First-principles data

rhombohedral ordered LiMg$_{0.5}$Zn$_{0.5}$Ag$_2$ [R$\bar{3}$m, no. 166], (10$\bar{1}$0) surface, d$_{slab}$ = 6.6 Å by PBE → work function φ 3.59 eV
6R-CaSi2 [R-3m], (11-20) surface, 7.8 Å film by PBE+D3 → work function φ 3.77 eV
ZrSnSe4 [P2/m], sheet, 2 layers by LDA → work function φ 6.08 eV
monoclinic ordered Hf$_{0.5}$Ti$_{0.5}$N [C2/m, no. 12], (010) surface, d$_{slab}$ = 7.7 Å by r²SCAN → work function φ 3.34 eV